Calculated properties

crystal & case & method & remark & result \\
\hline
adsorbed HCO on the rhodium (111) surface already bearing 1.9 methylcyclopentadienyl groups per square nanometer & 1.57 nm² cell & rev-vdW-DF2 & - & net Bader charge on the adsorbate -0.47 e; work function change on adsorption 0.05 eV; highest harmonic wavenumber of the adsorbate 2825 cm-1 \\
adsorbed CH$_3$CHCHNCH$_3$ on θ-CuAl$_2$(101) with mixed Al/Cu termination & - & rev-vdW-DF2 & - & net Bader charge on the adsorbate -0.75 e; work function change on adsorption (one adsorbate per 1.41 nm²) -0.39 eV; highest harmonic wavenumber of the adsorbate 3009 cm-1 \\
RuF5 adsorbed on Ru(0001) precovered with 9.8 O per nm² & 1.02 nm² cell & rev-vdW-DF2 & - & net Bader charge on the adsorbate -0.48 e; work function change on adsorption 1.03 eV; highest harmonic wavenumber of the adsorbate 660 cm-1 \\
Ru(tmm)(CO)2 adsorbed on Al/Ru-terminated RuAl(110) & tmm: trimethylenemethane & rev-vdW-DF2 & - & net Bader charge on the adsorbate -2.46 e; work function change on adsorption (one adsorbate per 1.01 nm²) -0.31 eV; highest harmonic wavenumber of the adsorbate 3031 cm-1 \\
NH$_3$(ad) on a Mo(110) slab preloaded with 2.3 C5H4Et groups per nm² & 1.75 nm² cell & rev-vdW-DF2 & - & net Bader charge on the adsorbate 0.06 e; work function change on adsorption -0.06 eV; highest harmonic wavenumber of the adsorbate 3454 cm-1 \\
IrCl3(ads) on B-precovered Ir(111) with an B areal density of 21.3 × 10^14 cm⁻² & 1.03 nm² cell & rev-vdW-DF2 & the surface itself rearranges; it may split as it lands; the search may have missed a lower arrangement of the layer & net Bader charge on the adsorbate -1.68 e; work function change on adsorption 0.51 eV; highest harmonic wavenumber of the adsorbate 345 cm-1 \\
AlI$_3$(ads) on Al$_3$Ti(110) with Al termination and a precoverage of 17.1 Al/nm² & 1.4 nm² cell & rev-vdW-DF2 & the surface itself rearranges & net Bader charge on the adsorbate -0.94 e; work function change on adsorption 0.41 eV; highest harmonic wavenumber of the adsorbate 342 cm-1 \\
MoOCl/Si-terminated Mo$_3$Si(110) with an O precoverage of 11.8 nm⁻² & 1.35 nm² cell & rev-vdW-DF2 & the surface itself rearranges; the layer rearranges into a higher form than its reference, and a lower one may exist; the layer has a lower arrangement that the search missed & net Bader charge on the adsorbate -0.72 e; work function change on adsorption 0.12 eV; highest harmonic wavenumber of the adsorbate 656 cm-1 \\
ring species CH(SiH)CHCHCHCH adsorbed on HfSi(210) with Si as the outermost layer (b axis shortest, a axis longest) & - & rev-vdW-DF2 & - & net Bader charge on the adsorbate -0.49 e; work function change on adsorption (one adsorbate per 1.07 nm²) -0.38 eV; highest harmonic wavenumber of the adsorbate 3129 cm-1 \\
iPrOH adsorbed on bare β-Si3N4(0001) & coverage 0.67 per nm², intact & r2SCAN+rVV10 & the surface is metastable, as it has a lower form; at best metastable, as a reacted form is lower in r2SCAN+rVV10 & net Bader charge on the adsorbate 0.01 e; vacuum level shift on adsorption -0.19 eV \\